Computed values

Within HSE06, tetragonal HfO2:Sc,Nb (P42/nmc, 12.5% Sc and 12.5% Nb relative to all cations) (stress-free, one quasi-random Hf24Sc4Nb4O64 cell) (remark: not checked against measurements; the tetragonal cell is distorted, and is tetragonal only on average) is found to have a calculated band gap (counting any defect levels) of 4.91 eV.
Within r2SCAN+rVV10, the etch step H2O2(g) → H2O (near the surface, with no covalent bond to it) + O (on the site's own Si and its neighbour Si), with the surface's Si-Si (the named bond) parted (the first reaction of H2O2 near the Si-Si dimer bond of (*Ge)(*Si)(*SiH)SiH; Ge in place of one of the site's Si neighbours) on Si(100)-(2×1):H with one H on each dimer atom (1.18 nm² cell) (remark: this method missed its lab check on barriers; another bond may react more easily) is found to have an activation barrier (from the adsorbed state) of 0.74 eV, a transition-state energy (relative to the separated reactants) of 0.49 eV, a reverse barrier of 5.91 eV and an overall barrier (largest rise from any state to a later one) of 0.74 eV.
Within r2SCAN, an O atom (neighbours Zn at 1.88 Å (which has 4 O), Zn at 1.95 Å (5 O), In at 2.10 Å (5 O); 2.62 Å from the defect) at interstitial H (charge -1; as H on metal; nearest metals In at 1.8 Å, In at 2.5 Å, In at 2.9 Å, Zn at 3.3 Å and Zn at 3.5 Å) in amorphous In-Ga-Zn oxide (In:Ga:Zn = 4:1:1) (remark: not checked against measurements; a learned potential made the glass; usually not the lowest form at this charge; includes a lasting rearrangement of the glass; without the cell's charged background, about 0.2 eV higher per unit of positive charge; with the core hole its sign may differ) is found to have an initial-state O 1s binding-energy shift (relative to its element's mean in the defect-free film) of -0.47 eV and an initial-state O 1s binding-energy shift (relative to the same atom without the defect) of -0.96 eV.
Within PBE0-D3(BJ), gaseous SeH(NMe2) is found to have a dipole moment of 1.41 D, a HOMO energy of -6.68 eV, a calculated HOMO-LUMO gap of 6.30 eV, a zero-point energy of 236.0 kJ/mol, a standard entropy at 298 K of 319 J/(mol K) and a harmonic wavenumber of the strongest infrared band of 2967 cm-1.
Within rev-vdW-DF2, Mo-site Ni in free-standing 2H-MoSe2 single layer (remark: such values missed their lab check) is found to have a transition level above valence band (+1/0) of 0.11 eV, a transition level below conduction band (+1/0) of 1.38 eV, a transition level relative to the vacuum level (+1/0) of -5.42 eV, a transition level above valence band (0/-1) of 0.92 eV, a transition level below conduction band (0/-1) of 0.57 eV and a transition level relative to the vacuum level (0/-1) of -4.61 eV.
The etch step (*N)2(*NH)SiF + HF(g) → (*N)2SiF2···*NH2 (HF adding across the Si-N back bond (to *NH); biaxially strained by +4%) on NH2/NH-terminated β-Si3N4(0001) (6.0 NH2/nm², 6.0 NH/nm²) (1.62 nm² cell) was studied in r2SCAN+rVV10, where its Si-F distance at the transition state (a bond that the reaction forms) equals 2.27 Å, its N-H distance at the transition state (a bond that the reaction forms) equals 1.04 Å, its F-H distance at the transition state (a bond that the reaction breaks) equals 1.60 Å and its lower bound on the transition state's imaginary frequency equals 254 cm-1.
The reaction O-H* + Ir(acac)3 → O-Ir(acac)2* + Hacac (first ligand exchange) on hydroxylated monoclinic-phase HfO2 (-111), OH site density 2.3 per nm² terminal plus 2.3 per nm² bridging (1.31 nm² cell) was studied in HSE06-D3(BJ)//r2SCAN+rVV10 (remark: not checked against measurements), where its desorption energy of the gaseous product equals 1.92 eV.
Within r2SCAN, Mn segregated to the coincidence interface between Ru(0001) and Ta-terminated TaN(0001) in the WC structure (substituting on the most compressed Ru site, one solute atom per 1.01 nm², matched at 16:13 surface cells, rotated by 13.9°, TaN strained by 2.2% and 2.2%) (remark: not checked against measurements; an idealized interface, with no sites tried inside the TaN) is found to have a segregation energy from a substitutional site in bulk Ru (negative if bound) of -0.06 eV.